Calculated properties

Crystal; Space group; Case; Theory; Remark; Result
La4Al3O10; I4/mmm; O-site C (CO) (site 3 of 4), C doping level: 5%; DFT (r2SCAN); -; "lattice parameter a 3.784 Å; unit-cell edge length c 28.04 Å; d_avg (doped site to nearest atom) 2.137 Å; relative change in mean atomic volume 1.284 %"
YCrFeCoC; Pmmm; -; DFT-PBEsol; -; magnetization M 0.41 μB/atom
Sc3Rh2PdGa3; P31m; neutral Pd-on-Sc antisite defect (PdSc), 27-atom cell, chemical potentials of the pure elements; DFT-PBEsol; -; formation energy E_f 1.19 eV
β-Zn2V2O7; C2/m; -; DFT (r2SCAN); -; "strong-absorption onset (α = 10 μm⁻¹) 2.619 eV; refractive index at 589 nm 2.650; imaginary part of the refractive index at 589 nm 0.000; refractive index at 193 nm 1.971"
Cs2HgI4; P2_1; neutral I-site vacancy (VI) (site 3 of 4), 28-atom cell, chemical potentials of the pure elements; DFT (r2SCAN); doubtful: it includes the strain energy of another functional's geometry; formation energy E_f 2.29 eV
Y3Sc5C2N2S4; Cm; -; PET-OMat-S (machine-learned potential); -; "Hill-averaged shear modulus GH 82.29 GPa; Hill-averaged Young's modulus 200.7 GPa; max. Γ phonon freq. (computed cell) 540.7 cm⁻¹; mixing energy relative to Y4CNS2 and Sc4CNS2 in the P2/m structure 31.74 meV/atom; Poisson's ratio (Voigt–Reuss–Hill average) 0.219; vL (polycrystal) 7.298 km/s"
BaCdO2; Pnma; (001) surface, 17.9 Å film; hybrid DFT (HSE06); -; calculated Eg 2.54 eV
Nb2VSi2; P4/mbm; neutral C in an interstitial position (C_i), supercell size: 30 atoms; r2SCAN+SOC; -; electronic density of states near the Fermi level (within about 0.4 eV) 0.633 states/eV per atom